1. (210) SnCs$_4$Te$_4$ surface (No. 215): r2SCAN+rVV10 γ$_{surf}$ 0.15 J/m^2